Calculated properties

* monoclinic (NO₂)H₄F₅ (C2): BSE on r²SCAN linear dichroism of the N K edge 22.801 Mb, depth of the N K edge's first peak under the conduction band by the Bethe-Salpeter equation 9.3 eV
* orthorhombic NO₂Br (Pmmn): BSE on r²SCAN linear dichroism of the N K edge 20.760 Mb, depth of the N K edge's first peak under the conduction band by the Bethe-Salpeter equation 5.2 eV
* monoclinic NH₄OF₅ (C2): BSE on r²SCAN linear dichroism of the N K edge 26.279 Mb, depth of the N K edge's first peak under the conduction band by the Bethe-Salpeter equation 8.5 eV
* hexagonal ammonium fluoride: BSE on r²SCAN linear dichroism of the N K edge 0.703 Mb, depth of the N K edge's first peak under the conduction band by the Bethe-Salpeter equation 0.3 eV
* rhombohedral (NO)(BrF₆) (R3): BSE on r²SCAN linear dichroism of the N K edge 25.937 Mb, depth of the N K edge's first peak under the conduction band by the Bethe-Salpeter equation 7.7 eV
* orthorhombic hydrogen cyanide (Imm2): BSE on r²SCAN linear dichroism of the N K edge 15.857 Mb, depth of the N K edge's first peak under the conduction band by the Bethe-Salpeter equation 6.2 eV
* (HF)3(NF3) (P21): BSE on r²SCAN linear dichroism of the N K edge 12.458 Mb, depth of the N K edge's first peak under the conduction band by the Bethe-Salpeter equation 9.5 eV
* CNOF5 (P1): BSE on r²SCAN linear dichroism of the N K edge 24.249 Mb, depth of the N K edge's first peak under the conduction band by the Bethe-Salpeter equation 10 eV